1. AlPO4 (space group I-4, tetragonal): r²SCAN+rVV10 net magnetic moment μ 0.00 μ_B/atom
2. Lu7Bi8AlO32 (space group C2, monoclinic): B3LYP ρ 8.80 g/cc
3. Sr3Bi2Se6 (space group Cmcm): DFT-HSE06 theoretical band gap Eg 2.16 eV
4. La8V7WO32 (space group P1, triclinic): DFT-HSE06 ρ 5.33 g/cc, ΔE vs. competing phases 39 meV per atom
5. YMoN3 (space group Pna21), (111) surface: DFT-r2SCAN (remark: may be polar) E_surf 1.50 J m-2
6. Sc3Mn2Ga6 (space group Pnma, orthorhombic): DFT-r2SCAN elastic shear modulus 55 GPa, Young's modulus 136 GPa
7. MnGeI4 (space group C2/m): r²SCAN+rVV10 max. atomic moment 4.54 μ_B, magnetic polarization J 0.00 T, energy change from FM to the most stable non-FM ordering -3 meV per magnetic atom
8. In2Se5 (space group C2/m, monoclinic), (20-1) slab: r²SCAN+rVV10 E_surf 0.16 J m-2
9. YP3O9 (space group Cc, monoclinic): DFT-r2SCAN net magnetic moment μ 0.00 μ_B/atom
10. CaNi2Ge (space group P6_3/mmc, hexagonal): DFT-r2SCAN ρ 5.49 g/cc, ΔE vs. competing phases 1 meV per atom, cohesive energy (E_coh) 4.27 eV atom⁻¹, Fermi-level density of states 0.54 per eV per atom
11. BaSn2O2(OH)2 (space group P2_1/m, monoclinic), (001) slab: r²SCAN+rVV10 E_surf 0.28 J m-2
12. MgHg2Te3 (space group P3m1): r²SCAN+rVV10 net magnetic moment μ 0.00 μ_B/atom
13. Sc3NiSi3 (space group C2/m), face: (0 0 1): r²SCAN+rVV10 surface energy of the most stable (001) termination 1.60 J m-2, Φ_(001) (most stable termination) 3.70 eV
14. KNa2Sb (space group Fm-3m, cubic), (100) slab: r²SCAN+rVV10 E_surf 0.52 J m-2
15. MnCo5Ga2 (space group I4/mmm, tetragonal): DFT-r2SCAN average energy of a set of vacancies 1.08 eV
16. Ag2HgSnTe4 (space group I-4, tetragonal), (101) slab, slab: large: the study of adsorption in HSE06+D4 (starting from r²SCAN+rVV10's structures) E_ads of CO (HSE06+D4) -0.33 eV
17. Ga4GeSb2Te (space group I-42m, tetragonal): DFT-HSE06 theoretical minimum vertical gap between the valence and conduction bands 0.91 eV, theoretical band-gap energy (incl. SOC) 0.68 eV
18. ZnGa2GeN4 (space group I-42m, tetragonal), (102) slab: DFT-r2SCAN E_surf 2.03 J m-2
19. Ba3SrRu2O9 (space group C2/c), (110) surface: r²SCAN+rVV10 (remark: perhaps lowered by a distortion) E_surf 1.20 J m-2
20. FeCo4Ga (space group P3m1): DFT-r2SCAN ρ 8.74 g/cc, ΔE vs. competing phases 34 meV per atom, cohesive energy (E_coh) 4.54 eV atom⁻¹, Fermi-level density of states 0.68 per eV per atom
21. ErMoB3 (space group P2_1/m, monoclinic): DFT-r2SCAN formation enthalpy -0.69 eV atom⁻¹
22. Mg2In5 (space group C2/c, monoclinic), (201) slab: DFT-r2SCAN (remark: on (201), N next to Mg, H to In and Mg) NH3 dissociation barrier starting from the gas-phase molecule at the r2SCAN level 0.84 eV, r2SCAN transition-state energy for NH3 dissociation 0.839 eV
23. wurtz-stannite Cu2CdSiSe4, (010) slab: HSE06, as a correction to r²SCAN+rVV10 HSE06 depth of the valence band maximum below the vacuum level 5.55 eV, EA (HSE06) 3.94 eV
24. PrNbO4 (space group C2/c, monoclinic): DFT-r2SCAN atomic volume 13.7 A^3/atom
25. FeTiO3 (space group R3c): DFT-HSE06 theoretical band gap Eg 2.37 eV
26. Ca3PbTe4 (space group Cmmm, orthorhombic), (201) slab: r²SCAN+rVV10 E_surf 0.42 J m-2
27. Sc2Al3 (space group Fdd2, orthorhombic): DFT-r2SCAN net magnetic moment μ 0.00 μ_B/atom
28. FeSiB (space group Cmcm), (151) surface: DFT-r2SCAN work function Φ 4.73 eV
29. ErPt2Cu (space group P4/mmm), (111) surface: DFT-r2SCAN work function Φ 4.21 eV
30. NbAs (space group I4_1md, tetragonal), (001) slab: DFT-r2SCAN E_surf 2.11 J m-2
31. Ta2NbSe2S4 (space group Cmcm, orthorhombic): vdW-DF3-opt2 formation enthalpy -1.04 eV atom⁻¹
32. LiAgTiF6 (space group P-31c, trigonal): DFT-r2SCAN formation enthalpy -3.04 eV atom⁻¹